| crystal | system | theory | remark | result |
|---|---|---|---|---|
| diamond (carbon) | C_i–Ge_C, charge -1, spin 1/2, about Cs symmetry, nucleus: C with 3 C at 1.33 to 1.44 Å and 1 Ge at 2.08 Å, part of the defect, 1.33 Å from the atom with the most spin | PBEsol on HSE06 geometries | - | isotropic HFCC for ¹³C -19.5 MHz; b(¹³C) (where A∥ = a + 2b) -2.36 MHz; spin-up minus spin-down electron count in the atom's Voronoi cell 0.008 electrons |
| 4H-carborundum | Pd_Si, 4H polytype, charge -2, spin 1, on the hexagonal site of Si, about C3v symmetry, nucleus: C with 4 Si at 1.87 to 1.90 Å, 4.77 Å from the atom with the most spin, mean of 6 alike | r2SCAN on HSE06 geometries | the ground state is unsure; in a test radical the isotropic part was over 25% off the all-electron value | isotropic HFCC for ¹³C 10.0 MHz; b(¹³C) (where A∥ = a + 2b) 1.58 MHz |